Simulation summary

Sn(100) on TiO2(110) (rutile structure) | r2SCAN+rVV10 (remark: this method failed a lab check: a work of adhesion's change between two substrates) | work of separation: 0.56 J/m² | work of adhesion (at most twice the metal's surface energy): 0.56 J/m² | contact angle: 93 degrees
2H-tungsten disulphide (P63/mmc), titanium replacing tungsten | HSE (remark: this method failed its lab check on such levels) | transition level above valence band (0/-1): 0.24 eV
Co2TiSi (Fm-3m), Ti 2p core level, reference: titanium, in space group 194 | r²SCAN | binding energy shift: 0.48 eV | screening part of the shift: 0.46 eV
GaN (gallium(III) nitride), arsenic replacing nitrogen | HSE (remark: further charges may be stable) | transition level above valence band (+1/0): 0.50 eV | transition level below conduction band (+1/0): 2.70 eV; vs lab value: GaN (P63mc): defect level above the valence band = 0.6 eV (for As, donor-like state, approximate value)
monoclinic Ba2LaNbO6 (C2/m), yttrium replacing barium, in the growth that favours it most | r2SCAN with HSE06 band edges (remark: further charges may be stable) | formation energy with Fermi level in mid gap: 0.76 eV
Rh2WO6 (P42/mnm) | r2SCAN+SOC (remark: The undoped crystal's own electrons and holes change the coefficient by 10 μV/K or more up to 10²⁰ per cm³ at 300 K, up to 10²¹ at 600 K and up to 10²¹ at 900 K, and the second set's often at heavier doping and lower temperature too. Those values, of which some even have their sign reversed, hang on the gap, and on giving electrons and holes the same relaxation time. r2SCAN usually makes a gap too narrow. HSE06 gives these bands a gap of 1.21 eV) | undoped Seebeck coefficient (c, 600 K): 3 μV/K
Ba2CuZn (P63/mmc) | r2SCAN+rVV10 | nearest neighbours (Ba–Cu): 3.36 Å
triclinic Al17O21N3 (P1), silicon replacing aluminum, site 1a at 0.65 0.66 0.68, in the growth that favours it most | r2SCAN with HSE06 band edges (remark: further charges may be stable) | formation energy with Fermi level in mid gap: 0.68 eV
P3121 BiPO4(10-10) on Fm-3m SrTe(100) | r2SCAN+rVV10 | work of separation: 0.94 J/m² | interface dipole: 1.38 eV
rhombohedral Ta3Sb(PO4)6 (R3), at 300 K | r²SCAN | lattice thermal conductivity: 1.0 W/(m K) | isotopically pure lattice thermal conductivity: 1.0 W/(m K) | lattice thermal conductivity in 100 nm grains: 0.94 W/(m K) | lattice thermal diffusivity: 0.55 mm²/s | heat capacity weighted anharmonic linewidth percent of frequency: 3.5
rhombohedral V3Ru4Si (R-3m) | r2SCAN+SOC | magnetic anisotropy constant: 0.20 MJ/m³ | magnetic anisotropy energy: 0.13 meV per magnetic atom
tetragonal Ru2IrGa4 (I4/mmm), 193Ir Mössbauer spectrum | r²SCAN | quadrupole splitting (Ir): 2.55 mm/s | field gradient Vzz (Ir): 16.6 ×10²¹ V/m² | field gradient's asymmetry (Ir): 0.00
ScCo4Sn4Ge2 (I-42m) | r2SCAN+SOC | magnetic anisotropy constant: -0.024 MJ/m³ | magnetic anisotropy energy: -0.0068 meV per magnetic atom
monoclinic DyPaS4 (P2/m) | r2SCAN+rVV10 (remark: 4f levels left out) | formation energy with spin-orbit coupling: -2.004 eV/atom
R-Nb2O5 (C2/m), Ta on Nb's site, in the growth that favours it most | r2SCAN with HSE06 band edges | formation energy with Fermi level in mid gap: 0.10 eV
YRh2(100)/K2MgH4(001) | r2SCAN+rVV10 with HSE06 band edges (remark: this method failed a lab check: a barrier's change between two metals on one substrate) | electron barrier: 0.49 eV
Cr3FeNi12 (P4/mmm) | r2SCAN+SOC | orbital moments (spins along c, Fe): 0.051 μB | orbital moments (spins along a, Fe): 0.048 μB
M-fergusonite lutetium orthoniobate, antisite niobium on the lutetium sublattice, in the growth that favours it most | r2SCAN with HSE06 band edges (remark: further charges may be stable) | formation energy with Fermi level in mid gap: -1.10 eV
GaNbO4 on GaN | r²SCAN (remark: a learned potential made the glass) | insulator density: 4.200 g/cm³ | insulator's optical permittivity: 3.616
trigonal PbAs2O6 (P-31m), molybdenum replacing arsenic | DD-RSH-CAM | transition level above valence band (0/-1): 3.06 eV | transition level below conduction band (0/-1): 1.89 eV
orthorhombic ScZr2Ir (Immm) | r²SCAN | field gradient Vzz (Ir): -13.3 ×10²¹ V/m² | field gradient's asymmetry (Ir): 0.89 | quadrupole coupling size (Ir): 263 MHz | highest NQR line (Ir): 148 MHz
tetragonal V3FeRu2 (P4/mmm) | r2SCAN+SOC | orbital moments (spins along c, Fe): 0.036 μB | orbital moments (spins along c, Ru): 0.010 μB | orbital moments (spins along a, Fe): 0.036 μB
monoclinic Sr2VN3 (C2/c), vacant vanadium site | r2SCAN with HSE06 band edges | unpaired electrons (charge -1): 2
tetragonal NiPdAu2 (P4/mmm) | r²SCAN | field gradient's asymmetry (Pd): 0.37